{"formula": "chalcopyrite ZnSnP2", "sg": "I-42d", "case": "Mo substituting for Sn, 1 in 10", "xc": "WC", "net spin magnetic moment per cell [μ_B]": 2, "largest local magnetic moment (spin contribution) [μ_B]": 1.091}
{"formula": "NiAg8", "sg": "I4/mmm", "case": "Pt substituting for Ag (next to 10 Ag and 2 Ni), 1 in 24", "xc": "DFT (PBEsol)", "energy of substitution [eV]": -0.13}
{"formula": "Zr₂Hf₂S₇Se", "sg": "Cm", "xc": "v2-sregTM", "orientationally averaged effective hole mass (harmonic average) [mₑ]": 0.768}
{"formula": "Y2SiSe", "sg": "P4/mmm", "case": "neutral B interstitial, 32-atom cell", "xc": "MS-B86bl", "density of states within about 0.4 eV of the Fermi energy [states/eV per atom]": 0.260}
{"formula": "ordered Ti₄Al₀.₅Ga₂.₅", "sg": "C2/m", "xc": "DFT (PBEsol)", "formation energy per atom [eV atom⁻¹]": -0.47}
{"formula": "USbTe", "sg": "P4/nmm", "case": "(100) face, t_film = 8.5 Å", "xc": "HSE03", "net magnetic moment μ [μB per atom]": 0.95}
{"formula": "Zn₂Zr₃Sc₂", "sg": "R3m", "case": "Mg atom occupying a Zn lattice site (next to 4 Sc, 3 Zn and 4 Zr), 1 out of 8", "xc": "BEEF-vdW", "remark": "doubtful: it includes the strain energy of another functional's geometry", "energy of substitution [eV]": 0.67}
{"formula": "NiCo₃SiGe", "sg": "Pmn2₁", "case": "neutral antisite Ni on the Co sublattice (next to 5 Co, 3 Ge, 3 Ni and 2 Si), 24 atoms/cell", "xc": "mTASK", "density of states within about 0.4 eV of the Fermi energy [states/eV per atom]": 0.524, "electron spin polarization in an energy window around E_F [%]": -34.32, "net spin magnetic moment per cell [μ_B]": 11.39, "largest local magnetic moment (spin contribution) [μ_B]": 1.338}
{"formula": "MnBiNbO5", "sg": "P1", "case": "Pb substituting for Bi, 1 in 4", "xc": "PBEsol+DMFT", "max. long-lived d moment (PM state) [μ_B]": 4.830, "maximum short-time (τ = 0) d-shell moment [μ_B]": 4.848}
{"formula": "CoIrTi₂", "sg": "R3̄m", "case": "Pt atom occupying a Co lattice site, 1 out of 8", "xc": "DFT (r2SCAN)", "cell length a [angstrom]": 4.333, "lattice parameter c [angstrom]": 10.62, "mean distance between the dopant and its 8 nearest neighbours [angstrom]": 2.712, "ΔV/V (per-atom volumes) [%]": 1.004}
{"formula": "Cu4Zn5", "sg": "I4/mmm", "case": "Hg substituting for Zn (next to 6 Cu and 6 Zn), 1 in 15", "xc": "DFT (r2SCAN)", "cell length a [angstrom]": 8.115, "lattice parameter c [angstrom]": 3.551, "mean distance between the dopant and its 12 nearest neighbours [angstrom]": 2.709, "ΔV/V (per-atom volumes) [%]": 2.522}
{"formula": "AgTaHf", "sg": "P4/nmm", "case": "Zr atom occupying a Ta lattice site, 1 out of 8", "xc": "optB88-vdW", "remark": "doubtful: it includes the strain energy of another functional's geometry", "energy of substitution [eV]": 0.23}
{"formula": "La₈P₃NS₃", "sg": "R3̄m", "case": "Se atom occupying a S lattice site, 1 out of 6", "xc": "MACE-MPA-0 (machine-learned potential)", "energy of substitution [eV]": 0.39}
{"formula": "La₂Mg₆Ge₃", "sg": "P6̄2m", "case": "(101̄0) face, t_film = 14.2 Å", "xc": "DFT (PBEsol)", "work function Φ [eV]": 3.81}
{"formula": "Ga₃Ru₂La", "sg": "P6/mmm", "case": "neutral Ru vacancy defect, vs. pure elements, 36 atoms/cell", "xc": "PET-OMAD-S (machine-learned potential)", "ΔE_f [eV]": 0.24}
{"formula": "InSb₃S₆", "sg": "P2₁/m", "case": "two-dimensional crystal, 1L", "xc": "DFT (LDA)", "orientationally averaged effective hole mass (harmonic average) [mₑ]": 0.601}